DFT results

Crystal  Space group  Functional  Volume [Å³ per atom]
ZnAl2Mo3V6  Immm  HSE06  14